{"formula": "GaN (gallium nitride)", "case": "ruthenium replacing gallium (Ru_Ga), charge -1, spin 2, about Cs symmetry, nucleus: Ga with 4 N at 1.90 to 1.97 Å, 3.16 Å from the atom with the most spin, mean of 2 alike", "xc": "r2SCAN on HSE06 geometries", "remark": "the ground state is unsure", "⁶⁹Ga quadrupolar coupling constant CQ [MHz]": -12.3, "Voronoi atomic spin population ρ [electrons]": 0.010}
{"formula": "beta-gallium(III) oxide", "sg": "#12", "case": "iron–indium complex (Fe_Ga–In_Ga), charge +1, spin 2, on the Ga site with 6 O at a mean 2.00 Å and the Ga site with 6 O at a mean 2.00 Å, about C1 symmetry, nucleus: Ga with 6 O at 1.91 to 2.13 Å, 3.03 Å from the atom with the most spin", "xc": "DD-PBE0 on HSE06 geometries", "remark": "the ground state is unsure", "⁶⁹Ga quadrupolar coupling constant CQ [MHz]": 13.6, "Voronoi atomic spin population ρ [electrons]": 0.004}